DFT results

formula & space group & method & result & expt. \\
\hline
NdSbO4 & P21/c & r2SCAN & electron density of states mass 0.55 m_e; effective density of conduction states at 300 K 1e+19 per cm³; distance to the next conduction band 1.64 eV; hole mass 5.9 m_e; hole density of states mass 8.4 m_e; effective density of valence states at 300 K 6.2e+20 per cm³ & - \\
YWO$_4$Br & C2/m & r2SCAN & electron density of states mass 1.5 m_e; effective density of conduction states at 300 K 4.5e+19 per cm³; distance to the next conduction band 0.43 eV; hole mass 1.0 m_e; hole density of states mass 8.1 m_e; effective density of valence states at 300 K 5.8e+20 per cm³ & - \\
IrAsBr$_2$ & P3m1 & r2SCAN+rVV10 & electron density of states mass 0.77 m_e; effective density of conduction states at 300 K 1.7e+19 per cm³; distance to the next conduction band 1.35 eV; hole mass 1.6 m_e; hole density of states mass 6.6 m_e; effective density of valence states at 300 K 4.3e+20 per cm³ & - \\
Tl$_2$TiBrCl$_5$ & I4mm & r2SCAN+rVV10 & electron density of states mass 4.0 m_e; effective density of conduction states at 300 K 2e+20 per cm³; distance to the next conduction band 0.00 eV; hole mass 1.4 m_e; hole density of states mass 2.3 m_e; effective density of valence states at 300 K 8.6e+19 per cm³ & - \\
Ag4MnSb2S6 & P21/c & r2SCAN & electron density of states mass 2.0 m_e; effective density of conduction states at 300 K 6.8e+19 per cm³; distance to the next conduction band of its spin 0.09 eV; hole mass 2.3 m_e; hole density of states mass 3.9 m_e; effective density of valence states at 300 K 1.9e+20 per cm³ & - \\
La$_2$MgZnSe$_5$ & Cmc2$_1$ & r2SCAN & electron density of states mass 0.98 m_e; effective density of conduction states at 300 K 2.4e+19 per cm³; distance to the next conduction band 0.36 eV; hole mass 0.77 m_e; hole density of states mass 0.83 m_e; effective density of valence states at 300 K 1.9e+19 per cm³ & - \\
RbLaTiS$_4$ & P2$_1$/m & r2SCAN+rVV10 & electron density of states mass 3.8 m_e; effective density of conduction states at 300 K 1.9e+20 per cm³; distance to the next conduction band 0.08 eV; hole mass 1.4 m_e; hole density of states mass 2.9 m_e; effective density of valence states at 300 K 1.3e+20 per cm³ & - \\
Sr$_3$W$_2$O$_9$ & C2/c & r2SCAN & electron density of states mass 1.3 m_e; effective density of conduction states at 300 K 3.7e+19 per cm³; distance to the next conduction band 0.03 eV; hole mass 3.9 m_e; hole density of states mass 7.8 m_e; effective density of valence states at 300 K 5.5e+20 per cm³ & - \\
Li$_2$(UO$_2$)$_3$(P$_2$O$_7$)$_2$ & P$\bar{1}$ & r2SCAN & electron density of states mass 35 m_e; effective density of conduction states at 300 K 5.3e+21 per cm³; distance to the next conduction band 0.01 eV; hole mass 7.1 m_e; hole density of states mass 8.0 m_e; effective density of valence states at 300 K 5.7e+20 per cm³ & - \\
Sr$_2$OsO$_5$(OH) & P1 & r2SCAN & electron density of states mass 3.6 m_e; effective density of conduction states at 300 K 1.7e+20 per cm³; distance to the next conduction band of its spin 0.24 eV; hole mass 12 m_e; hole density of states mass 9.7 m_e; effective density of valence states at 300 K 7.6e+20 per cm³ & - \\
InSn2I5 & I4/mcm & r2SCAN+rVV10 & electron density of states mass 0.88 m_e; effective density of conduction states at 300 K 2.1e+19 per cm³; distance to the next conduction band 0.61 eV; hole mass 0.72 m_e; hole density of states mass 2.3 m_e; effective density of valence states at 300 K 8.8e+19 per cm³ & - \\
β-MoFeO₄ & - & r2SCAN+U & electron density of states mass 6.4 m_e; effective density of conduction states at 300 K 4e+20 per cm³; distance to the next conduction band of its spin 0.07 eV; hole mass 8.9 m_e; hole density of states mass 7.3 m_e; effective density of valence states at 300 K 5e+20 per cm³ & - \\
CsSnIBr$_2$ perovskite & P4/mmm & r2SCAN+rVV10 & electron density of states mass 0.32 m_e; effective density of conduction states at 300 K 4.5e+18 per cm³; distance to the next conduction band 0.14 eV; hole mass 0.046 m_e; hole density of states mass 0.042 m_e; effective density of valence states at 300 K 2.2e+17 per cm³ & - \\
FeSe$_2$O$_5$ & Pbcn & r2SCAN+U & electron density of states mass 2.1 m_e; effective density of conduction states at 300 K 7.5e+19 per cm³; distance to the next conduction band of its spin 0.19 eV; hole density of states mass 24 m_e; effective density of valence states at 300 K 2.9e+21 per cm³; distance to the next valence band of its spin 0.00 eV & - \\
Mg$_2$SiO$_4$ & P$\bar{3}$m1 & r2SCAN & electron density of states mass 0.42 m_e; effective density of conduction states at 300 K 6.9e+18 per cm³; distance to the next conduction band 3.38 eV; hole mass 4.4 m_e; hole density of states mass 4.1 m_e; effective density of valence states at 300 K 2.1e+20 per cm³ & - \\
SrFePtO$_6$ & P312 & r2SCAN & electron density of states mass 8.7 m_e; effective density of conduction states at 300 K 6.4e+20 per cm³; distance to the next conduction band of its spin 0.84 eV; hole mass 5.7 m_e; hole density of states mass 10 m_e; effective density of valence states at 300 K 8.3e+20 per cm³ & - \\
Tl$_3$Y$_2$PuTe$_6$ & C2/m & r2SCAN+rVV10 & electron density of states mass 10 m_e; effective density of conduction states at 300 K 8.4e+20 per cm³; distance to the next conduction band of its spin 0.03 eV; hole mass 0.43 m_e; hole density of states mass 0.45 m_e; effective density of valence states at 300 K 7.4e+18 per cm³ & - \\
C$_2$H$_7$N$_4$NaO$_2$ & Pnma & r2SCAN+rVV10 & electron density of states mass 9.7 m_e; effective density of conduction states at 300 K 7.6e+20 per cm³; distance to the next conduction band 0.00 eV; hole mass 9.9 m_e; hole density of states mass 12 m_e; effective density of valence states at 300 K 1.1e+21 per cm³ & - \\
AgCoF$_4$ & P$\bar{1}$ & r2SCAN+U & electron density of states mass 21 m_e; effective density of conduction states at 300 K 2.4e+21 per cm³; distance to the next conduction band of its spin 0.00 eV; hole mass 6.0 m_e; hole density of states mass 13 m_e; effective density of valence states at 300 K 1.1e+21 per cm³ & - \\
HgNb$_2$O$_6$ & C2/m & r2SCAN & electron density of states mass 1.1 m_e; effective density of conduction states at 300 K 2.9e+19 per cm³; distance to the next conduction band 0.67 eV; hole mass 1.0 m_e; hole density of states mass 1.2 m_e; effective density of valence states at 300 K 3.3e+19 per cm³ & - \\
K4H2S & I41/amd & r2SCAN+rVV10 & electron density of states mass 5.2 m_e; effective density of conduction states at 300 K 3e+20 per cm³; distance to the next conduction band 0.03 eV; hole mass 26 m_e; hole density of states mass 37 m_e; effective density of valence states at 300 K 5.7e+21 per cm³ & - \\
C$_{16}$H$_{17}$NO$_2$ & P$\bar{1}$ & r2SCAN+rVV10 & electron density of states mass 7.1 m_e; effective density of conduction states at 300 K 4.7e+20 per cm³; distance to the next conduction band 0.20 eV; hole mass 35 m_e; hole density of states mass 13 m_e; effective density of valence states at 300 K 1.1e+21 per cm³ & - \\
W$_3$MoTe$_8$ & P$\bar{6}$m2 & r2SCAN+rVV10 & electron density of states mass 2.2 m_e; effective density of conduction states at 300 K 8.1e+19 per cm³; distance to the next conduction band 0.11 eV; hole mass 0.90 m_e; hole density of states mass 1.5 m_e; effective density of valence states at 300 K 4.5e+19 per cm³ & - \\
BaAlB$_4$O$_8$(OH)·H$_2$O & C2/c & r2SCAN & electron density of states mass 0.58 m_e; effective density of conduction states at 300 K 1.1e+19 per cm³; distance to the next conduction band 0.25 eV; hole mass 15 m_e; hole density of states mass 14 m_e; effective density of valence states at 300 K 1.4e+21 per cm³ & - \\
Li$_3$CaCuN$_2$ & Imma & r2SCAN & electron density of states mass 1.2 m_e; effective density of conduction states at 300 K 3.2e+19 per cm³; distance to the next conduction band 0.00 eV; hole mass 1.5 m_e; hole density of states mass 2.9 m_e; effective density of valence states at 300 K 1.2e+20 per cm³ & - \\
InS & R-3m & r2SCAN & electron density of states mass 0.52 m_e; effective density of conduction states at 300 K 9.4e+18 per cm³; distance to the next conduction band 1.53 eV; hole mass 0.32 m_e; hole density of states mass 1.2 m_e; effective density of valence states at 300 K 3.4e+19 per cm³ & - \\
K$_4$OsO$_4$ & I4/m & r2SCAN & electron density of states mass 21 m_e; effective density of conduction states at 300 K 2.4e+21 per cm³; distance to the next conduction band of its spin 0.56 eV; hole density of states mass 35 m_e; effective density of valence states at 300 K 5.3e+21 per cm³; distance to the next valence band of its spin 0.00 eV & - \\
RbPa(PO$_4$)$_2$ & P$\bar{3}$ & r2SCAN & electron density of states mass 45 m_e; effective density of conduction states at 300 K 7.7e+21 per cm³; distance to the next conduction band 0.37 eV; hole mass 4.1 m_e; hole density of states mass 7.4 m_e; effective density of valence states at 300 K 5.1e+20 per cm³ & - \\
BaMnSbF & P4/nmm & r2SCAN+rVV10 & electron density of states mass 3.6 m_e; effective density of conduction states at 300 K 1.7e+20 per cm³; distance to the next conduction band of its spin 0.00 eV; hole mass 0.61 m_e; hole density of states mass 3.1 m_e; effective density of valence states at 300 K 1.4e+20 per cm³ & - \\
type-V clathrate Si & P63/mmc & r2SCAN & electron density of states mass 1.7 m_e; effective density of conduction states at 300 K 5.6e+19 per cm³; distance to the next conduction band 0.00 eV; hole mass 1.2 m_e; hole density of states mass 2.3 m_e; effective density of valence states at 300 K 8.5e+19 per cm³ & Si (Fd-3m): hole mass = 0.5 m_e (single effective mass) \\
K$_3$NaHf$_2$Se$_6$ & C2/m & r2SCAN+rVV10 & electron density of states mass 1.3 m_e; effective density of conduction states at 300 K 3.7e+19 per cm³; distance to the next conduction band 0.10 eV; hole mass 0.81 m_e; hole density of states mass 1.3 m_e; effective density of valence states at 300 K 3.7e+19 per cm³ & - \\
K2PmErTe4 & P2/m & r2SCAN+rVV10 & electron density of states mass 0.99 m_e; effective density of conduction states at 300 K 2.5e+19 per cm³; distance to the next conduction band 0.03 eV; hole mass 0.52 m_e; hole density of states mass 1.0 m_e; effective density of valence states at 300 K 2.5e+19 per cm³ & - \\